DFT results

ordered In0.25Ga0.75As (#9) by PBE+D4 (remark: doubtful: it includes the strain energy of another functional's geometry) => formation energy from the elements -0.2 eV/atom
HfSi4C5 (#156) by DFT (PBE) => formation energy from the elements -0.1 eV/atom